Simulation summary

Calculations on Ba2Cr3As2O2 (space group I4/mmm) with r2SCAN yield a shear modulus of 45.0 GPa, an elastic modulus of 112 GPa, a Poisson's coefficient ν of 0.25, a density ρ of 5.89 g/cm^3, a modulus of hydrostatic compression of 71.0 GPa and a universal anisotropy index A^U of 0.53. Calculations on AuInZrS3 (space group Cmcm) with r2SCAN yield a shear modulus of 28.3 GPa, an elastic modulus of 73.3 GPa, a Poisson's coefficient ν of 0.29, a density ρ of 6.05 g/cm^3, a modulus of hydrostatic compression of 54.9 GPa and a universal anisotropy index A^U of 0.87. With r2SCAN, we obtain for Sc$_{5}$ZrP$_{6}$ (space group C2/m) a shear modulus of 75.9 GPa, an elastic modulus of 185 GPa, a Poisson's coefficient ν of 0.22, a density ρ of 3.71 g/cm^3, a modulus of hydrostatic compression of 109 GPa and a universal anisotropy index A^U of 0.32. With r2SCAN, we obtain for Y$_{3}$Mn$_{2}$Ni$_{7}$ (space group R-3m) a shear modulus of 56.3 GPa, an elastic modulus of 147 GPa, a Poisson's coefficient ν of 0.30, a density ρ of 7.31 g/cm^3, a modulus of hydrostatic compression of 125 GPa and a universal anisotropy index A^U of 0.25.